DFT results

amorphous SiO2, one Ar atom, at one cell's lowest site, centred 3.38 Å from the nearest atom of the undisturbed glass, closest contact Ar to O 3.40 Å, at rest | r2SCAN+rVV10 (remark: a learned potential made the glass) | net Bader charge of the argon atom 0.00 e | max. atomic displ. (host atoms) 0.03 Å | strain energy stored in the glass 0.00 eV